DFT results

At the DD-PBE0 on HSE06 geometries level, the C–B complex (C_i–B_C) in diamond (carbon) (charge 0, spin 1/2, about Cs symmetry, nucleus: C with 2 C at 1.25 to 1.35 Å and 1 B at 1.54 Å, part of the defect and with the most spin) shows an isotropic ¹³C hyperfine coupling constant of 85.4 MHz, a dipolar ¹³C hyperfine coupling constant T (A∥ = a_iso + 2T) of 77.6 MHz and a site spin magnetisation (Voronoi-cell integration) of 0.646 electrons.
According to r²SCAN, an O atom (bonded to 1 In, 1 Ga and 1 Zn; to 2 In, 1 Ga and 1 Zn without the defect; 2.29 Å from the defect) at an O vacancy with one H 3.3 Å away (charge -1; as H on metal; the missing O was bonded to 2 Ga and 1 Zn; the metals nearest to the vacant site are Ga at 1.6 Å, In at 2.0 Å, Ga at 2.2 Å, Zn at 3.3 Å and In at 3.7 Å) in non-crystalline In–Ga–Zn oxide with [In]:[Ga]:[Zn] = 10:1:1 (remark: not checked against measurements; a learned potential made the glass; it may ionize in a larger cell; metals trap two of the electrons, and in HSE06 such forms are almost never as stable as charge +1; includes a lasting rearrangement of the glass; without the cell's charged background, about 0.2 eV higher per unit of positive charge; with the core hole its sign may differ) has a ΔEB(O 1s, initial state) with respect to the pristine-film O average of 0.08 eV and an O 1s binding energy shift in the initial-state approximation, relative to the same atom without the defect of 0.15 eV.